Computed values

Rh₄CuCoTi₆ (I4/mmm); r²SCAN; volume: 14 Å³/atom
ZnIrMo (P4mm); HSE06; lowest optical phonon at the zone centre (negative if imaginary): 78.86 cm⁻¹
Pt₃MoMg₂ (P4/mmm); PBEsol (remark: without LO-TO splitting); highest zone-center phonon frequency: 301 cm-1
CV2 (P-3m1), +3% uniaxial strain along [0001]; SCAN; density of states within about 0.2 eV of the Fermi level: 0.396 states/eV per atom; energy relative to the unstrained cell: 11.14 meV/atom; uniaxial stress, positive in tension: 11.89 GPa